At the the RPA on formation and cohesion (on PBEsol's orbitals) level, cubic Pd2As [Fm-3m] shows a RPA atomization energy per atom of 3.60 eV atom⁻¹.

At the DFT-r2SCAN level, trigonal Cu2Sr4S3 [P-3m1] shows a net magnetic moment μ of 0.00 μ_B/atom.

At the the RPA on formation and cohesion (on PBEsol's orbitals) level, cubic SnPtLi2 [F-43m] (remark: from white Sn) shows an energy of formation from the elements within the RPA of -0.67 eV atom⁻¹.

At the r2SCAN+D4 level, rhombohedral BiF3 [R-3] shows a density of 5.08 g/cm^3 and an energy relative to competing phases of 191 meV per atom. In experiments on BiF3 (cubic, Fm-3m), the density is 8.3 g/cm³ (298 K).

At the r2SCAN+rVV10 level, trigonal LaI2 [P-3m1] shows a net magnetic moment μ of 0.00 μ_B/atom.

According to DFT-r2SCAN, hexagonal PdYSb [P6_3mc] has a density of 7.80 g/cm^3, an energy relative to competing phases of 56 meV per atom, an E_coh of 4.78 eV atom⁻¹ and a density of states at the Fermi level of 0.07 per eV per atom.

At the DFT-HSE06 level, monoclinic AlFeSb2O8 [P2/m] shows a net magnetic moment μ of 0.00 μ_B/atom.

According to DFT-PBE, CoWOF6 [Cm] has a density of 4.44 g/cm^3, an energy relative to competing phases of 84 meV per atom and an E_coh of 4.85 eV atom⁻¹.